4H-SiC:Ti (P63mc, [Ti] = 3.0×10²¹ cm⁻³, 6.25% of Si sites), periodic array of neutral dopants, site beside 4 C (quasi-cubic), at the undoped r2SCAN lattice, site symmetry 3m, no spin-orbit coupling by TASK on r2SCAN geometries (remark: not checked against measurements; another form is close in energy, and other methods may prefer it) => average energy of the resonant Ti d level in the conduction band (VBM = 0) 3.86 eV, lower edge of the Ti d level in the conduction band relative to the VBM 2.99 eV, E_top − E_VBM for the Ti d level in the conduction band 6.23 eV, occupancy of the Ti d level in the conduction band 0.0 %, Ti contribution to the Ti d-derived level in the conduction band 64 %